crystal  symmetry  case  theory  remark  result
bare GaAs(110)  -  F atom (in FN; bonded to N) of reacted NF3 (split into FN (on As and Ga) and 2 × F (on Ga)), coverage 0.74 per nm²  r2SCAN ΔSCF on r2SCAN+rVV10 geometries  not checked against measurements; other products may be lower  initial-state contribution to the F 1s core-level shift relative to F bonded to N in gas-phase NF3 -1.15 eV
decomposition of adsorbed Rh(Me-amd)(CO)2 into Rh(CH3NC(CH3)NCH2)(CO)2* plus H* on rhodium ((111) facet) preloaded with 6.4 CH3 per square nanometre  -  1.57 nm² cell, Me-amd: N,N'-dimethylacetamidinate  optB88-vdW//rev-vdW-DF2  the same calculation in rev-vdW-DF2 missed its lab check on clean surfaces' barriers; any barrier to entering the layer is left out  transition-state level on the energy profile, with the gas-phase reactant as zero -1.71 eV
amorphous In-Ga oxide (In:Ga = 2:1)  -  Ga atom (neighbours O at 1.91, 1.92, 1.94 and 2.08 Å; H at 1.65 Å; nearest metal In at 3.15 Å; 1.65 Å from the defect) at an O vacancy holding one H (charge -1; as H on metal; the missing O was bonded to 1 In and 2 Ga; nearest metals Ga at 1.8 Å, Ga at 2.0 Å, In at 2.4 Å, Ga at 2.8 Å and In at 3.1 Å)  r2SCAN ΔSCF  not checked against measurements; a learned potential made the glass; it may ionize in a larger cell; metals trap two of the electrons, and in HSE06 such forms are almost never as stable as charge +1; without the cell's charged background, about 0.2 eV higher per unit of positive charge  Ga 2p XPS binding energy shift vs. the mean over Ga atoms in the defect-free film -0.27 eV
pristine am-Al2O3 surface  -  surface Al atom (bonded to 3 O, and to Ru of the adsorbate; 0.5 Å below the adsorbate-free surface's top heavy atom) beside intact adsorbed RuCp2, adsorbed at an areal density of 0.90/nm²  PBEsol ΔSCF on r2SCAN+rVV10 geometries  its lab check passed, but had no case like this; one small patch, and a learned potential made the glass; its calibration, in a metal, may not carry over; a bond of the surface opens  EB(Al 2p3/2) (adsorbate-free surface E_vac = 0, calibrated to one experimental line) 80.00 eV
B-Nb2O5  C2/c  Ce on Nb's site  HSE  less sure for a partly filled d or f shell; the host's gap is unsure; not checked against measurements  (3+/-) level relative to the valence band maximum 1.27 eV; (3+/-) level's depth below the conduction band minimum 2.81 eV; (-/2-) level relative to the valence band maximum 3.41 eV; (-/2-) level's depth below the conduction band minimum 0.67 eV
OH-terminated amorphous HfO2 (6.7 OH nm⁻²)  -  N atom (in C7H12HfNO; bonded to 2 C and Hf) of the adsorbed product of the step O-Hf(C5H5)(NMe2)2* + H2O → O-Hf(C5H5)(NMe2)(OH)* + HNMe2 (earlier: HfCp(NMe2)3 binds at O-H and loses NMe2 as HNMe2), adsorbed at an areal density of 0.84/nm²  HSE06 ΔSCF on r2SCAN+rVV10 geometries  not checked against measurements; one small patch, and a learned potential made the glass; the product may have lower forms  nitrogen 1s core-electron binding-energy shift relative to N bonded to 2 C and Hf in gaseous HfCp(NMe2)3, averaged over 3 such atoms -0.84 eV
H at the Σ5 (310)[001] symmetric tilt grain boundary in fcc Al  -  interstitial, 3.96 solute atoms per nm²  PBEsol + Landauer transport  the same calculation in r2SCAN missed its lab check on pure metals' clean boundaries; the solute changed the boundary's structure; may not be converged  ΔγGB (specific resistance change from the clean GB) 0.060 fΩ m²; RA product 0.378 fΩ m²; mean electron reflection probability 36.4 %; Landauer G/A 0.9635 ×10¹⁵ S/m²
Al3Pt2  P-3m1, no. 164  unsupported (0001) film with a thickness of 2.08 nm, made, 20-atomic-layer slab, Al-terminated on both sides, unrelaxed spacing of 0.97 Å to the subsurface Pt layer  PBEsol on rescaled r2SCAN geometries  this method missed its lab check on elements' work functions  workfunction ϕ 4.29 eV
the reaction HCOOH* → CHOH* + O* on Mo(321) precovered with 3.6 N(CH3)2 per nm²  -  1.11 nm² cell  harmonic transition-state theory on RPBE//rev-vdW-DF2  an adsorbed state may be short-lived  log10 of the reverse rate coefficient in s⁻¹ per surface site at 300 °C, for unit coverages of the reacting species 1.4
dissociation of adsorbed Ni(CO)4 into adsorbed Ni(CO)3 and CO on Si-terminated NiSi2(111) with 5.2 preadsorbed I atoms per nm²  -  in-plane cell area 1.15 nm²  rev-vdW-DF2  this method missed its lab check on clean surfaces' barriers; only an estimate, as no saddle converged  activation barrier relative to the adsorbed reactant 0.87 eV; transition-state level on the energy profile, with the gas-phase reactant as zero 0.53 eV
SiO2 on 4H-SiC(1-100)  -  Si atom (bonded to 4 O at 1.58 to 1.81 Å; 3.9 Å from the defect's centre; 3.0 Å into the amorphous SiO2 from the interface) at an O vacancy (charge +1; spin moment 1 μB; 4.6 Å into the amorphous SiO2 from the interface) in a stack  PBEsol ΔSCF on HSE06 geometries  atoms' shifts narrowly missed their lab check; one small model of the interface; atoms move off their sites; the frozen core made Si's shifts 12% too large in test molecules; includes this model's interface dipole  final-state (FS) part of the silicon 2p photoemission line shift from the interior average of the 4H-SiC in the absence of the defect 1.25 eV
gas-phase dissociation AsMe2(OiPr)⁻ → AsMe2⁻ + OiPr  -  -  ωB97M-V//ωB97X-D3(BJ)  not checked against measurements; the ion is at best metastable  dissociation energy at 0 K 1.82 eV
Ga dangling bond back-bonded to three N atoms near the interface of SiO2 on the polar faces of Al0.25Ga0.75N  -  0.6 Å into the Al0.25Ga0.75N from interface 1, the metal face, (0001), of Al0.25Ga0.75N against SiO2, total charge 0, reaction: among the atoms of Ga• + NH3, a step that breaks N-H and forms Ga-H  r2SCAN + transition-state theory with a kT/h prefactor  one path at one site in one model; a more direct path may be much lower; not checked against measurements  log10(kf/s⁻¹) with zero-point energy correction at 125 °C -1.6; log10(kf/s⁻¹) with zero-point energy correction at 400 °C 4.5
gas-phase reaction Ga(CH3O)(CH3)2 + CH3OH → Ga(CH3O)2(CH3) + CH4  -  -  PBE0-D3(BJ)//ωB97X-D3(BJ)  -  ΔH_rxn at 298 K -68.1 kJ mol⁻¹
yttrium at the Σ3 (111)[1-10] symmetric tilt grain boundary in fcc copper  -  solute swapped for a Cu atom 2.1 Å from the plane of the boundary, one per 0.66 nm² of boundary area  r²SCAN  this method missed its lab check  solute binding energy relative to a substitutional site in bulk Cu, negative if bound 0.10 eV
CHCHCHCHCH* formation from adsorbed cyclopentadienyl on Pt(111)  -  -  harmonic transition-state theory on RPBE//rev-vdW-DF2  -  log₁₀ of the forward rate constant kf (s⁻¹) at 200 °C -2.5; log₁₀ of the forward rate constant kf (s⁻¹) at 300 °C 0.3; log₁₀ of the forward rate constant kf (s⁻¹) at 400 °C 2.2; decadic logarithm of the backward rate coefficient in s⁻¹ at 300 °C 3.9
first intermediate in the aqueous cleavage of the Si-Si bond of SiH2(NH2)-SiH3 (a cluster model of silicon-rich nitride) by water  -  3 further explicit waters, in pure water, associative path; at this point: adduct  ωB97M-V/SMD//B3LYP-D4  -  Si-Si Wiberg bond order (bond to the leaving group) 0.97; IAO-derived charge of the silicon center 0.82 e; charge of the departing Si atom in the intrinsic atomic orbital basis 0.34 e; Wiberg bond order of the new Si–O bond 0.55
HCO on Ir(111) with 7.8 preadsorbed Cl atoms per nm²  -  in-plane cell area 1.03 nm²  optB88-vdW//rev-vdW-DF2  the same calculation in rev-vdW-DF2 missed its lab check on clean surfaces; the layer rearranges into a higher form than its reference, and a lower one may exist; the search may have missed a lower arrangement of the layer  formation energy (gas-phase references: CH4, H2O, H2) 1.76 eV; change in adsorption energy relative to the clean surface (positive = weaker binding) 0.67 eV
N-modified Ru(0001) (1.3 N nm⁻² added to the bare surface)  -  recoil ejection of N from the surface, topmost N, bonded to 3 Ru atoms of the slab, initial velocity along the outward normal, 0.76 nm² supercell, T = 0 K  RPBE on r2SCAN geometries  the same calculation in r2SCAN missed its lab check on differences between elements' cohesive energies  ΔE for removal of neutral N to infinity (all atoms frozen) 5.99 eV
aqueous-phase hydrolysis of the In-N linkage by water in the In(OH)F(H2O)-NHIn(OH)2(H2O) cluster representing InN  -  +3 explicit H2O, pure H2O, hydrolysis  r2SCAN-D4/SMD//B3LYP-D4  this method missed its lab check; the metal has fewer neighbors than in many solids, so may react far more easily than its film; the metal may hold too few waters; ωB97M-V's barriers on metals are below measured ones; forms with a further bridge, which can be much lower, were left out  effective activation Gibbs energy at 25 °C (maximum rise above the lowest preceding minimum, reactants included) 58.3 kJ mol⁻¹; log₁₀(k_TST/s⁻¹) per bond (pure H₂O, 25 °C) 2.6
gaseous Bi(SiH3)  -  name: (silyl)bismuth  binary-encounter-Bethe (BEB) theory on G0W0 levels//ωB97X-D3(BJ)  not checked against measurements  Maxwellian electron-impact ionization rate coefficient at Te = 2 eV 9.2e-16 m³/s; Maxwellian electron-impact ionization rate coefficient at Te = 3 eV 5.5e-15 m³/s; Maxwellian electron-impact ionization rate coefficient at Te = 5 eV 2.6e-14 m³/s; Maxwellian electron-impact ionization rate coefficient at Te = 10 eV 1e-13 m³/s
Ge dangling bond back-bonded to three O atoms near the GeO2/Ge(001) interface  -  3.7 Å into the amorphous GeO2 from interface 2, total charge 0, reaction: Ge• + HF → Ge-F + H  HSE  one path at one site in one model; not checked against measurements  initial-state energy, EIS, with the lone neutral dangling bond and HF in the gas phase as the energy zero -0.35 eV; relative energy of the final state (zero: separated neutral dangling bond and HF gas molecule) 0.88 eV; asymptotic reaction energy (separated reactants to separated products) 0.81 eV
the reaction AlH3(N(CH3)3)* → AlH2(N(CH3)3)* + H* on Al/Ir-terminated IrAl(110) precovered with 3.9 Al per nm²  -  1.02 nm² cell  harmonic transition-state theory on rev-vdW-DF2  this method missed its lab check on clean surfaces' barriers; the surface itself rearranges; the barrier may be far too high, as the path may not begin at the reactant's lowest pose; the saddle has no imaginary mode on a rigid slab; an earlier saddle may be higher; may be too fast, as any rise to the separated fragments isn't counted  log₁₀ of the forward rate constant kf (s⁻¹) at 200 °C 11.0; log₁₀ of the forward rate constant kf (s⁻¹) at 300 °C 11.5; log₁₀ of the forward rate constant kf (s⁻¹) at 400 °C 11.9
amorphous Ga-Zn oxide (Ga:Zn = 1:1)  -  Ga atom (bonded to 4 O at 1.79 to 1.93 Å), defect-free, quenched sample 4  r²SCAN  such values missed their lab check; a learned potential made the glass  nuclear quadrupole coupling constant C_Q of ⁷¹Ga -25.5 MHz; ηQ 0.07
acid dissociation [Ag(C2H4NO2)(H2O)2] ⇌ [Ag(C2H4NO2)(OH)]⁻ + H2O + H⁺ in aqueous solution  -  ligand, in any protonation state: glycinate  PBE0-D3(BJ)/SMD//B3LYP-D4 with 12 explicit outer waters  the same calculation in ωB97M-V/SMD missed its lab check; the method's mean absolute error on like measurements is 2.2 log units  pKa value at 25 °C 9.0
hydrolytic cleavage of the silicon–oxygen bond of the SiO2 model compound Si(OSiH3)(OH)2-OSiH3 by H3O⁺ in aqueous acid  -  1 M etchant, 4 more waters treated explicitly, associative channel  PBE0-D3(BJ)/SMD//B3LYP-D4  this method missed its lab check; the change with temperature is unreliable; probably too high, as the hydronium must stay beside the bond  log10(k_Eyring/s⁻¹) per bond at 80 °C with 1 mol/L etchant -1.0; log10(k_Eyring/s⁻¹) per bond at 160 °C with 1 mol/L etchant -0.2
gaseous AsH2(iPr)  -  name: isopropylarsine  binary-encounter-Bethe (BEB) theory on G0W0 levels//ωB97X-D3(BJ)  this method missed its lab check  peak electron-impact TICS 14.0 Å²
hydroxylated m-ZrO2(-111) slab with 4.5 bridge-bonded OH per nm² of surface  -  C atom (bonded to 3 H and N; C-N 1.45 Å; one of 9 alike) of intact adsorbed Ta(NMe2)5, adsorbed at an areal density of 0.75/nm²  r2SCAN ΔSCF on r2SCAN+rVV10 geometries  not checked against measurements; at best metastable, as a reacted form is lower; a bond of the surface opens  core-level C 1s binding-energy shift relative to C bonded to 3 H and N in gaseous Ta(NMe2)5 -1.09 eV; initial-state part of the C 1s shift (relative to C bonded to 3 H and N in gaseous Ta(NMe2)5) -0.20 eV; final-state (screening) part of the C 1s shift (relative to C bonded to 3 H and N in gaseous Ta(NMe2)5) -0.89 eV
6-layer stack of BN in Ab Bc Ab Ca Bc Ca stacking  -  site order: bottom to top, uppercase = anion  r2SCAN+rVV10  not checked against measurements  proportion of the valence-band-edge state localised in layer 6 from the bottom 14 %; E_CBM(M) − E_vac (top side) -1.354 eV; CBM weight on layer 1 from the bottom 6 %; CBM weight on layer 2 from the bottom 43 %; CBM weight on layer 3 from the bottom 31 %; CBM weight on layer 4 from the bottom 16 %
Si2N2O  Cmc21, no. 36  F_O-O_N associate, charge +1, spin 1/2, about C1 symmetry, nucleus: O with 2 Si at 1.60 to 1.64 Å, 3.51 Å from the atom with the most spin  HSE  this charge is never the stable one  ¹⁷O HFC principal value Aii (lowest in magnitude) -1.14 MHz; oxygen-17 hyperfine interaction tensor eigenvalue with the middle absolute value -1.16 MHz; largest-magnitude principal value of the ¹⁷O hyperfine tensor -6.05 MHz; core-polarization contribution to the ¹⁷O isotropic hyperfine coupling constant 1.07 MHz
polar Pca2_1 Hf0.5Zr0.5O2(001) slab between the (110) faces of two tungsten electrodes shorted together  -  8 cation planes thick, ordered alloy, bcc W strained to fit the film, single domain, polarization counted from cubic fluorite, with Ga in place of all the outermost cations and 1/2 O removed for each outermost cation at its top interface, polarized away from the top interface  PBEsol on r2SCAN+rVV10 geometries  the same calculation in HSE06 missed its lab check; an interface reacted  EC − EF at the interface that the polarisation points away from 2.56 eV; Φn (P pointing toward the interface) 1.74 eV; hole Schottky barrier height with polarization pointing away from the interface 1.49 eV; Schottky barrier for holes ΦBp (P toward the contact) 2.30 eV
a-InZnO (In:Zn = 5:1)  -  O atom (bonded to 2 In and 2 Zn; 2.82 Å from the defect) at an O vacancy (charge 0; the missing O was bonded to 3 In and 1 Zn; nearest metals In at 2.1 Å, Zn at 2.1 Å, In at 2.1 Å, In at 2.4 Å and In at 3.8 Å)  LAK on r2SCAN geometries  such values missed their lab check; a learned potential made the glass; it may ionize in a larger cell  ¹⁷O quadrupolar coupling constant C_Q 3.57 MHz